First-principles data

r2SCAN+rVV10 run on AlN(10-10) with 1 ML of NH2 on Al and 1 ML of H on N (1 ML = one per top-layer atom of that element), Al atom (in CH5AlN; bonded to N and C, and to 2 N of the surface) of the adsorbed product of the step N-AlMe2* + NH3 → N-AlMe(NH2)* + CH4 (earlier: AlMe3 monomer binds at N-H and loses Me as CH4), adsorbed at an areal density of 1.08/nm² (remark: the product may have lower forms) finished: internuclear distance of the aluminum-nitrogen bond = 1.84 Å, internuclear distance of the aluminum-carbon bond = 1.99 Å, shortest Al(adsorbate)–N(surface) bond length = 1.93 Å, maximum bond length r_max(Al–N_surf) = 1.94 Å, height above the topmost non-hydrogen atom of the adsorbate-free surface = 0.1 Å